Computed values

| Crystal | Space group | Functional | Result |
|---|---|---|---|
| tetragonal K₂SnCl₆ | #128 | r²SCAN+rVV10 | Bader volume averaged over K sites 21.8 Å3; Bader volume averaged over Sn sites 12.2 Å3; Bader volume averaged over Cl sites 31.0 Å3 |
| tetragonal Y₅Pd₂Sb | #140 | DFT (r2SCAN) | Bader volume averaged over Y sites 18.9 Å3; Bader volume averaged over Pd sites 32.7 Å3; Bader volume averaged over Sb sites 43.2 Å3 |
| Sr2Pd3GeSb4 | P-4m2 | DFT (r2SCAN) | Bader volume averaged over Sr sites 20.1 Å3; Bader volume averaged over Pd sites 23.2 Å3; Bader volume averaged over Ge sites 22.6 Å3; Bader volume averaged over Sb sites 27.5 Å3 |
| tetragonal Y₂CoAl | #123 | DFT (r2SCAN) | Bader volume averaged over Y sites 16.8 Å3; Bader volume averaged over Co sites 24.5 Å3; Bader volume averaged over Al sites 29.0 Å3 |
| monoclinic C₁₀H₁₆Cl₂Si₂ | #14 | r²SCAN+rVV10 | Bader volume averaged over Si sites 4.6 Å3; Bader volume averaged over C sites 13.2 Å3; Bader volume averaged over H sites 6.9 Å3; Bader volume averaged over Cl sites 36.4 Å3 |
| orthorhombic Sc₄IrGe₈ | #25 | DFT (r2SCAN) | Bader volume averaged over Sc sites 11.5 Å3; Bader volume averaged over Ir sites 22.9 Å3; Bader volume averaged over Ge sites 21.2 Å3 |
| trigonal RbFeMo₂O₈ | #164 | r²SCAN+U | Bader volume averaged over Rb sites 25.6 Å3; Bader volume averaged over Fe sites 7.4 Å3; Bader volume averaged over Mo sites 11.5 Å3; Bader volume averaged over O sites 18.1 Å3 |
| monoclinic Sr₂Pd₆GeSb | #12 | DFT (r2SCAN) | Bader volume averaged over Sr sites 19.8 Å3; Bader volume averaged over Pd sites 22.6 Å3; Bader volume averaged over Ge sites 17.2 Å3; Bader volume averaged over Sb sites 25.4 Å3 |